Computed values

crystal	symmetry	case	theory	remark	result
fluorine interstitial (F_i) in a-In-Ga-Zn-O with In:Ga:Zn = 2:1:2	-	charge -1, as a fluoride ion, with F bonded to In at 2.14 Å, In at 2.19 Å	r2SCAN meta-GGA	a learned potential made the glass	ω$_{max}$ of the defect (harmonic, host fixed) 370 cm^-1; q$_{Bader}$ of that F -0.80 e
substitutional Mg at the Sc site 4.9 Å below the Al/Sc-terminated Al$_3$Sc(111) surface	-	-	BEEF-vdW on rescaled rev-vdW-DF2 geometries	the same calculation in rev-vdW-DF2 missed its lab check on pure metals	Mg_Sc defect formation energy with chemical potentials from solid Mg and solid Sc 2.14 eV
first intermediate in the aqueous cleavage of the Si-O bond of SiF3-OB(OH)2 (a cluster model of borosilicate glass) by OH⁻	-	3 further explicit waters, etchant at 1 mol/L, associative path; at this point: adduct	B3LYP-D4/C-PCM	-	distance between the central Si and the leaving O 1.656 Å
tetragonal (P42/nmc) ZrO2 with Te on 6.25% of the cation sites	-	stress-free, one quasi-random Zr30Te2O64 cell	r2SCAN+rVV10	not checked against measurements	Hill bulk modulus, B$_H$ 165 GPa; G$_{VRH}$ 67 GPa
amorphous indium gallium zinc oxide with an atomic ratio of In:Ga:Zn = 1:3:2	-	Ga atom (bonded to 4 O; 2.39 Å from the defect) at an O vacancy holding two H (charge +2; as one H on metal and a hydroxyl; the missing O was bonded to 2 Ga and 1 Zn; nearest metals Ga at 1.9 Å, Ga at 2.0 Å, Zn at 2.9 Å, Ga at 3.3 Å and Ga at 3.3 Å)	HSE06 on r2SCAN geometries	such values missed their lab check; a learned potential made the glass	gallium-71 quadrupolar coupling C_Q 15.7 MHz
Ar + Bi system (two neutral atoms in free space)	-	lowest electronic state found	scalar-relativistic r2SCAN	-	highest occupied molecular orbital energy at a separation of 1.3 Å -3.37 eV; highest occupied molecular orbital energy at a separation of 1.4 Å -3.35 eV; highest occupied molecular orbital energy at a separation of 1.5 Å -3.35 eV; highest occupied molecular orbital energy at a separation of 1.6 Å -3.37 eV; highest occupied molecular orbital energy at a separation of 1.8 Å -3.46 eV; highest occupied molecular orbital energy at a separation of 2 Å -3.57 eV
monoclinic HfO2	P21/c	Ti on Hf's site next to a vacancy of O, charge +1, spin 1/2, on the O site with 3 Hf at a mean 2.08 Å, about C1 symmetry, nucleus: O with 1 Ti at 2.12 Å and 3 Hf at 2.13 to 2.21 Å, 2.12 Å from the atom with the most spin	DD-PBE0 on HSE06 geometries	-	¹⁷O A$_{iso}$ -4.33 MHz; ¹⁷O axial hyperfine parameter b with A∥ = a + 2b -2.71 MHz; ¹⁷O quadrupole coupling constant 0.49 MHz; spin density integrated over the atom's Voronoi cell 0.017 electrons
Ta(NMe2)5 adsorbed on 4H-SiC(0001), with one OH on each top Si atom	-	coverage 1.02 per nm², intact	rev-vdW-DF2//r2SCAN+rVV10	not checked against measurements; an idealized termination	adsorption energy, negative when adsorption is favourable -0.68 eV
single B_Si defect 3.1 Å beneath the Si-terminated (111) surface of C54-TiSi$_2$	-	axes a < b < c, B relaxes off the site	rev-vdW-DF2	the clean surface is partly reconstructed	vertical offset of B above the highest atoms of the clean substrate -2.45 Å; off-center displacement of B 1.24 Å; shortest d(B–Si) 2.04 Å; shortest d(B–Ti) 2.44 Å; Bader effective charge of B -1.44 e; largest shift in a host atom's position 0.26 Å
MoRh$_2$O$_6$	P4$_2$/mnm, tetragonal	r2SCAN structure	r2SCAN + Boltzmann transport with a constant relaxation time	this method missed its lab check on Hall coefficients for a constant mean free path; it has a gap, or nearly one, in some functional, so may be no metal; the mean Hall coefficient's sign depends on the scattering that is assumed	ordinary low-field Hall coefficient R$_H$ for B ∥ a at 295 K (negative for electrons) -20.5 ×10⁻¹⁰ m³/C; R$_H$ (ordinary, B → 0, B ∥ c, T = 295 K, negative if electron-like) -16.4 ×10⁻¹⁰ m³/C; ordinary Hall coefficient R$_0$ in the weak-field limit at 295 K, averaged over directions (negative for electron-like carriers) -19.1 ×10⁻¹⁰ m³/C
indium zinc oxide (amorphous, 1 In per 2 Zn)	-	In atom (bonded to 5 O; 3.16 Å from the defect) at an O vacancy holding one H (charge +1; as H on metal; the missing O was bonded to 1 In and 2 Zn; nearest metals Zn at 1.9 Å, In at 2.0 Å, Zn at 2.0 Å, In at 3.2 Å and Zn at 3.3 Å)	r2SCAN meta-GGA	not checked against measurements; a learned potential made the glass; without the cell's charged background, about 0.2 eV higher per unit of positive charge; with the core hole its sign may differ	In 1s BE shift (initial state only) vs. mean In BE of the defect-free film 0.26 eV; change in the atom's initial-state In 1s binding energy on introducing the defect 0.01 eV
Zn+Si co-substituted rocksalt GaN (cation-site fractions: 4.17% Zn, 4.17% Si)	-	stress-free, one quasi-random Ga44Zn2Si2N48 cell	HSE06 on r2SCAN+rVV10 geometries	not checked against measurements	valence band edge relative to the wurtzite VBM, with levels aligned at the anions 0.19 eV; shift of the conduction band minimum from its wurtzite-phase value, referenced to the anions -1.21 eV